DFT results

Task: estimate the PBEsol result for Co2AgAl2 (Cm).
Answer: volume per atom 13.1 Å3/atom

Task: estimate the LDA result for tantalum monohydride (TaH) (No. 66).
Answer: volume per atom 9.8 Å3/atom

Q: What does BEEF-vdW give for Fe3Al2Pb (P-6m2)?
A: The calculated band gap Eg is 0.00 eV.

Q: What does TM give for PtPdCu2 (No. 225)?
A: The ΔHf is -0.11 eV per atom.

Q: What does PBEsol give for Lu4O4HF3 (No. 6)?
A: The isotropic aggregate VS is 2.631 km/s and the Debye temperature from elastic wave velocities is 381.0 K.

Q: What does PET-MAD-S 1.6 (machine-learned potential) give for InAl4N5 (No. 44)?
A: The volume per atom is 11.3 Å3/atom.

Q: What does WC give for Hf6W3Pd2Au (Cmmm)?
A: The calculated band gap Eg is 0.00 eV.

Task: estimate the PET-OMAD-S+D3(BJ) (machine-learned potential) result for In2Ga2TeS5 (No. 8).
Answer: volume per atom 22.6 Å3/atom

Task: estimate the PBEsol result for Ba3Ca3Bi2SbH3 (No. 155).
Answer: ΔHf -0.81 eV per atom

Task: estimate the PBEsol result for PdAgC2 (No. 166).
Answer: DOS within ~0.2 eV of EF 0.470 states/eV per atom, mean magnitude of the group velocity on the Fermi surface 3.786 10⁵ m/s, Hill shear modulus 31.61 GPa, isotropic Young's modulus in the Voigt–Reuss–Hill (VRH) scheme 89.24 GPa, C11 182.4 GPa and C12 134.6 GPa

Task: estimate the PET-MAD-S 1.6 (machine-learned potential) result for In3AlPAs3 (No. 25) (at 2 gigapascals) (remark: without LO-TO splitting).
Answer: highest-frequency Γ mode without LO–TO splitting 391 cm^-1

Q: What does PBEsol give for Ga6N2P2SbAs (No. 1) (lattice parameters set to Al6N2P2SbAs values)?
A: The calculated band gap Eg is 0.00 eV.

Task: estimate the HSE06 result for Zn3CdO2S2 (No. 5).
Answer: calculated band gap Eg 2.17 eV

Q: What does LDA give for Cd2Si2P3As (No. 5)?
A: The calculated band gap Eg is 1.12 eV.

Q: What does optPBE-vdW give for Cd2Be3STe4 (No. 160)?
A: The volume per atom is 26.2 Å3/atom.

Task: estimate the PBEsol result for Ca2Ta2O7 (Fd-3m) (at 7.5 GPa) (remark: doubtful: two programs disagree under PBEsol).
Answer: low-frequency dielectric constant 49.0
In experiments on Ca2Ta2O7 (monoclinic weberite polytype) at ambient pressure, the static permittivity is 22.6 (ceramic, microwave frequency, corrected for porosity).

Task: estimate the PBEsol result for Ti3WAl4 (No. 12) (remark: without LO-TO splitting).
Answer: highest-frequency Γ mode without LO–TO splitting 357 cm^-1

Q: What does r2SCAN give for SnPb3SSe3 (No. 25)?
A: The volume per atom is 28.6 Å3/atom.

Q: What does HSE06 give for MgPb2Se3 (No. 164)?
A: The calculated band gap Eg is 0.86 eV.

Q: What does LDA give for LiY2AuO2Te2 (No. 115)?
A: The average electron effective mass is 0.80 m_e.

Task: estimate the PBEsol result for orthorhombic tungstia (No. 60) (uniaxial [100] strain of -1%).
Answer: lowest Γ-point phonon frequency excluding acoustic modes (imaginary reported as negative) 31.86 cm^-1

Q: What does PBEsol give for Rb2LiBi (No. 63) (remark: doubtful)?
A: The hole effective mass (harmonic mean over directions) is 1.982 m_e.

Task: estimate the PBEsol result for Zr3TaNi2 (No. 42).
Answer: DOS within ~0.2 eV of EF 0.912 states/eV per atom, Hill shear modulus 37.97 GPa, isotropic Young's modulus in the Voigt–Reuss–Hill (VRH) scheme 105.2 GPa, direction-averaged Drude plasma frequency 3.397 eV, mean ρ0 × λ over crystal directions 13.79 10⁻¹⁶ Ω m² and Poisson's ratio νH in the Hill approximation 0.385

Q: What does PBEsol give for InGaAl2N4 (No. 82) (+1.5% (001) biaxial strain)?
A: The volume per atom is 11.9 Å3/atom.

Q: What does r2SCAN give for MgYPdCu (No. 216) (remark: without LO-TO splitting)?
A: The highest-frequency Γ mode without LO–TO splitting is 234 cm^-1.

Task: estimate the r2SCAN result for Co4As2P2SeS3 (P1).
Answer: average electron effective mass 3.38 m_e

Q: What does AM05 give for caesium chloride (CsCl) (No. 194)?
A: The calculated band gap Eg is 4.92 eV.
When CsCl (Pm-3m) is measured, the band gap is 8.1 eV.

Task: estimate the HSE06 result for LaSc2Mg3 (No. 123).
Answer: calculated band gap Eg 0.00 eV

Q: What does HSE06 give for Rb2TlI3 (No. 71)?
A: The lowest Γ-point phonon frequency excluding acoustic modes (imaginary reported as negative) is 17.84 cm^-1.

Q: What does BEEF-vdW give for MgScPt (No. 63) (biaxially strained by -4.5% in the (001) plane, cell otherwise fixed)?
A: The DOS within ~0.2 eV of EF is 0.645 states/eV per atom, the strain-induced change in total energy is 61.73 meV/atom and the half-trace of the in-plane stress tensor (compression negative) is -12.71 GPa.

Q: What does r2SCAN give for Ba3CaH4N4 (No. 107)?
A: The volume per atom is 16.1 Å3/atom.

Q: What does PET-OMAD-S (machine-learned potential) give for Mg2CdZnTe4 (P-4m2) (+3% biaxial strain in the (110) plane, other dimensions held)?
A: The strain-induced change in total energy is 14.28 meV/atom and the half-trace of the in-plane stress tensor (compression negative) is 2.227 GPa.